Simulation summary

Crystal, Space group, Case, Theory, Result
CaMg(AsO4)F, C2/c, Li on Mg's site, r2SCAN with HSE06 band edges, unpaired electrons (charge +2) 1; unpaired electrons (charge +1) 0.00; unpaired electrons (charge 0) 1; unpaired electrons (charge -1) 0.00
(010)-oriented HgAg2GeTe3S surface, Cm, "top layer Te, then Ag", r2SCAN+rVV10, surface energy 0.43 J/m²
(100)-oriented MoY2O6 surface, C2/c, "top layer O, then O and Y", DFT (r2SCAN), outer atoms move out from slab middle (O) 0.03 Å
AgCuGa2Te2Se2, C2, "N on Se's site, in the growth that favours it most", r2SCAN+rVV10 with HSE06 band edges, formation energy with Fermi level in mid gap 2.00 eV